Computed values

Task: estimate the r²SCAN result for MgAg$_{2}$GeTe$_{4}$ (I$\bar{4}$).
Answer: theoretical band gap 0.7 eV

Task: estimate the r²SCAN result for CoFe$_{5}$ (103) (P4/mmm).
Answer: work function 4.9 eV

Task: estimate the AMSET (on r2SCAN's bands) result for Bi$_{2}$PbSe$_{4}$ (R$\bar{3}$m) (wavelength: 1000, thickness: 2500, diameter: 13, bias: 5, gap: HSE06, bands: semilocal).
Answer: mobility of electrons in the photodiode 491.9 cm²/(V s) and mobility of holes in the photodiode 134.1 cm²/(V s)

Task: estimate the HSE06 result for LaNa$_{3}$O$_{3}$ (R$\bar{3}$).
Answer: theoretical band gap 4.3 eV

Task: estimate the r2SCAN+U result for tetragonal strontium nickel molybdate.
Answer: free path beyond which half of the heat is carried at 300 K by the Boltzmann equation in r2SCAN+U 3.1 nm, share of the heat-carrying phonons' scattering that is by four-phonon collisions at 300 K by the Boltzmann equation in r2SCAN+U 17.2 % and share of the lattice thermal conductivity in r2SCAN+U at 300 K that is left in grains of 50 nm 84.8 %

Task: estimate the r2SCAN+rVV10 result for the (100) surface of Ti2NbZn (I4/mmm).
Answer: surface energy 2.2 J/m2

Task: estimate the r²SCAN result for InNi$_{2}$Ti$_{3}$ (P4/mmm).
Answer: shear modulus 55 GPa and Young's modulus 144 GPa

Task: estimate the PBEsol+DMFT at 600 K with no U on the anions result for iron(III) niobate (C2/m).
Answer: photon energy at which an insulator's absorption reaches 5 per μm by DMFT 2.9 eV, absorption coefficient at 633 nm by DMFT 0.0 per μm, reflectance at 633 nm by DMFT 16 %, gap of the paramagnet in DMFT's optics 2.0 eV and solar absorptance of an insulator's 200 nm film by DMFT 12 %
Experiment gives FeNbO4 (phase not stated) a band gap of 2.05 eV (indirect, photoelectrolysis quantum efficiency).

Q: What does r²SCAN give for Heusler Co$_{2}$MnTi (Fm$\bar{3}$m)?
A: The bulk modulus is 168 GPa.

Q: What does r2SCAN+rVV10 give for HfGe$_{2}$O$_{6}$ (C2/c)?
A: The formation energy is -2.5 eV/atom.

Q: What does r2SCAN+rVV10 give for GaSm$_{2}$LiO (P4/mmm)?
A: The formation energy is -1.6 eV/atom.

Task: estimate the r²SCAN result for Sc3IrZn2 (Cmmm).
Answer: net magnetic moment 0.0 μB/atom